Computed values

Na₃(SeO₄)F [P4̄3m] by DFT-r2SCAN → largest coupling of a longitudinal thickness vibration 14.7 %, largest longitudinal piezoelectric strain coefficient 24.7 pC/N, largest longitudinal piezoelectric stress coefficient 0.85 C/m², largest longitudinal piezoelectric voltage coefficient 271.2 mV m/N, hydrostatic piezoelectric coefficient 0.0 pC/N, largest piezoelectric shear coefficient 42.8 pC/N
barium tantalum niobium oxide BaTaNbO₆ [Pmc2₁] by DFT-r2SCAN → largest coupling of a longitudinal thickness vibration 24.9 %, largest longitudinal piezoelectric strain coefficient 46.8 pC/N, largest longitudinal piezoelectric stress coefficient 8.64 C/m², largest transverse coefficient e31,f of a clamped film 4.47 C/m², largest longitudinal piezoelectric voltage coefficient 36.7 mV m/N, largest harvesting figure e31,f²/ε 40.0 GPa
Na2BeCl4 [Pna21] by DFT-r2SCAN → largest coupling of a longitudinal thickness vibration 17.9 %, largest longitudinal piezoelectric stress coefficient 0.66 C/m², largest transverse coefficient e31,f of a clamped film 0.59 C/m², largest harvesting figure e31,f²/ε 3.2 GPa, largest coupling of a shear thickness vibration 20.9 %
NaAlSiS₄ [I4̄] by DFT-r2SCAN → largest coupling of a longitudinal thickness vibration 5.0 %, largest longitudinal piezoelectric strain coefficient 18.1 pC/N, largest longitudinal piezoelectric stress coefficient 0.43 C/m², largest longitudinal piezoelectric voltage coefficient 228.0 mV m/N, hydrostatic piezoelectric coefficient 0.0 pC/N, largest piezoelectric shear coefficient 78.7 pC/N
NaOH (caustic soda) [Pmn2₁] by DFT-r2SCAN → largest coupling of a longitudinal thickness vibration 23.9 %, largest longitudinal piezoelectric strain coefficient 33.8 pC/N, largest longitudinal piezoelectric stress coefficient 0.81 C/m², largest longitudinal piezoelectric voltage coefficient 385.0 mV m/N, hydrostatic piezoelectric coefficient 18.7 pC/N, largest piezoelectric shear coefficient 66.5 pC/N
lanthanum gallium zirconium oxide La₃Ga₅ZrO₁₄ [P321] by DFT-r2SCAN → largest coupling of a longitudinal thickness vibration 0.1 %, largest longitudinal piezoelectric strain coefficient 2.4 pC/N, largest longitudinal piezoelectric stress coefficient 0.22 C/m², largest transverse coefficient e31,f of a clamped film 0.44 C/m², largest longitudinal piezoelectric voltage coefficient 13.7 mV m/N, largest harvesting figure e31,f²/ε 1.1 GPa
Na₂CdSiS₄ [I4̄] by DFT-r2SCAN → largest coupling of a longitudinal thickness vibration 5.1 %, largest longitudinal piezoelectric strain coefficient 29.1 pC/N, largest longitudinal piezoelectric stress coefficient 0.47 C/m², largest transverse coefficient e31,f of a clamped film 0.83 C/m², largest longitudinal piezoelectric voltage coefficient 310.8 mV m/N, largest harvesting figure e31,f²/ε 8.5 GPa
Ba₃Ti₃O₆(BO₃)₂ [P31m] by DFT-r2SCAN → largest coupling of a longitudinal thickness vibration 37.0 %, largest longitudinal piezoelectric strain coefficient 47.2 pC/N, largest longitudinal piezoelectric stress coefficient 3.75 C/m², largest transverse coefficient e31,f of a clamped film 2.57 C/m², largest longitudinal piezoelectric voltage coefficient 128.0 mV m/N, largest harvesting figure e31,f²/ε 20.5 GPa
sodium bismuth copper bromide Na₂BiCuBr₆ [R3] by r2SCAN+rVV10 → largest coupling of a longitudinal thickness vibration 2.9 %, largest longitudinal piezoelectric strain coefficient 15.6 pC/N, largest longitudinal piezoelectric stress coefficient 0.20 C/m², largest longitudinal piezoelectric voltage coefficient 239.0 mV m/N, hydrostatic piezoelectric coefficient 4.4 pC/N, largest piezoelectric shear coefficient 19.1 pC/N
CaYAlO₄ (calcium yttrium aluminate) [I4mm] by DFT-r2SCAN → largest coupling of a longitudinal thickness vibration 2.6 %, largest longitudinal piezoelectric strain coefficient 5.0 pC/N, largest longitudinal piezoelectric stress coefficient 1.11 C/m², largest transverse coefficient e31,f of a clamped film 0.67 C/m², largest longitudinal piezoelectric voltage coefficient 34.2 mV m/N, largest harvesting figure e31,f²/ε 3.1 GPa
LiBH₄ (lithium tetrahydridoborate) [P2₁2₁2₁] by DFT-r2SCAN → largest coupling of a longitudinal thickness vibration 0.0 %, largest longitudinal piezoelectric stress coefficient 0.02 C/m², largest transverse coefficient e31,f of a clamped film 0.05 C/m², largest harvesting figure e31,f²/ε 0.0 GPa, hydrostatic piezoelectric coefficient 0.0 pC/N, largest coupling of a shear thickness vibration 0.1 %
sodium lithium bromide NaLi₂Br₃ [Cmc2₁] by DFT-r2SCAN → largest coupling of a longitudinal thickness vibration 20.9 %, largest longitudinal piezoelectric strain coefficient 73.4 pC/N, largest longitudinal piezoelectric stress coefficient 0.48 C/m², largest longitudinal piezoelectric voltage coefficient 815.8 mV m/N, hydrostatic piezoelectric coefficient 12.6 pC/N, largest piezoelectric shear coefficient 85.7 pC/N